Q: What does PBEsol on HSE06 geometries give for Si incorporated on the N sublattice (Si_{N}) in wurtzite GaN (P6₃mc, No. 186) (charge 0, spin 1/2, about C1 symmetry, nucleus: N with 4 Ga at 1.93 to 1.97 Å, 3.26 Å from the atom with the most spin)?
A: The isotropic hyperfine parameter A_iso of ¹⁴N is 9.58 MHz, the dipolar hyperfine coupling T of ¹⁴N (A∥ = A_iso + 2T) is 3.65 MHz, the quadrupolar coupling constant CQ for nitrogen-14 is 0.32 MHz and the Voronoi atomic spin population ρ is 0.072 electrons.

Q: What does HSE06 give for an Al-on-N antisite defect (Al_{N}) in wurtzite AlN (charge +1, spin 3/2, about C3v symmetry, nucleus: N with 4 Al at 1.88 to 1.89 Å, 2.95 Å from the atom with the most spin, mean of 3 alike)?
A: The isotropic hyperfine parameter A_iso of ¹⁴N is 8.81 MHz, the dipolar hyperfine coupling T of ¹⁴N (A∥ = A_iso + 2T) is 1.46 MHz, the quadrupolar coupling constant CQ for nitrogen-14 is 0.40 MHz, the η_EFG is 0.40, the Voronoi atomic spin population ρ is 0.093 electrons and the s-orbital spin population in the atom's PAW sphere is 0.009 electrons.

Q: What does PBEsol on HSE06 geometries give for P incorporated on the Si sublattice paired with P incorporated on the Si sublattice (P_{Si}–P_{Si}) in beta-Si₃N₄ (P6₃/m, No. 176) (charge +1, spin 1/2, about C1 symmetry, nucleus: N with 1 P at 1.69 Å and 2 Si at 1.72 to 1.76 Å, 1.69 Å from the atom with the most spin) (remark: this charge is never the stable one)?
A: The isotropic hyperfine parameter A_iso of ¹⁴N is 45.2 MHz, the dipolar hyperfine coupling T of ¹⁴N (A∥ = A_iso + 2T) is 4.10 MHz, the quadrupolar coupling constant CQ for nitrogen-14 is -2.58 MHz and the Voronoi atomic spin population ρ is 0.097 electrons.

Task: estimate the DD-PBE0 on HSE06 geometries result for Cu incorporated on the Si sublattice (Cu_{Si}) in sinoite (Si₂N₂O) (charge -2, spin 1/2, about C1 symmetry, nucleus: N with 2 Si at 1.64 Å and 1 Cu at 2.02 Å, 2.02 Å from the atom with the most spin).
Answer: isotropic hyperfine parameter A_iso of ¹⁴N 5.74 MHz, dipolar hyperfine coupling T of ¹⁴N (A∥ = A_iso + 2T) 1.43 MHz, quadrupolar coupling constant CQ for nitrogen-14 -1.33 MHz and Voronoi atomic spin population ρ 0.018 electrons